Computed values

Compound; Symmetry; Theory; Remark; Result; expt.
La4OsBr4; C2/c, #15; r2SCAN; -; energy above competing phases 37 meV/atom; -
Na4Si5O12; Ima2, #46; r2SCAN+rVV10; -; static dielectric constant 5; -
kesterite-type Ag2ZnGeS4; -; r2SCAN; -; mean mass of the heavier carrier 1.11 mₑ; -
TlTaSe2; P-6m2, #187; r2SCAN; -; "density 9.00 g/cm³; energy above competing phases 17 meV/atom; cohesive energy 4.53 eV/atom; states at Fermi level 0.47 per eV per atom"; -
TaMoTe2; P-6, #174; r2SCAN+rVV10; -; formation energy -0.2 eV per atom; -
Sn2SiS4; P2/c, #13; r2SCAN+rVV10; -; calculated band gap 1.1 eV; Sn2SiS4 (monoclinic, P21/c): band gap = 2.0 eV
Ta2B3Se; P-3m1; vdW-DF3-opt2; -; magnetic moment 0.0 μB per atom; -
InAlSiS4; Fdd2, #43; r2SCAN; -; volume 25 Å³ per atom; -
La3AsO4(AsO4)(N3); P1, #1; r2SCAN+rVV10; -; static dielectric constant 18; -
tetragonal TiIr; -; r2SCAN; -; formation energy -0.9 eV per atom; -
GaAlN2; Pmn21; DD-r2SCANH with spin-orbit coupling; -; calculated band gap 4.8 eV; -
ScAlCO; R-3m, #166; optB86b-vdW; -; formation energy -1.9 eV per atom; -
Li4AgH3; I4mm, #107; vdW-DF3-opt2; -; "density 2.82 g/cm³; energy above competing phases 69 meV/atom; states at Fermi level 0.09 per eV per atom"; -
LaCoIr2Si2; Cmmm, #65; PBE; -; magnetic moment 0.0 μB per atom; -
NaPtB; P6_3/mmc, #194; r2SCAN; -; volume 17 Å³ per atom; -
Ba2NdBiO6; C2/m, #12; HSE06; 4f levels left out; calculated band gap 3.5 eV; -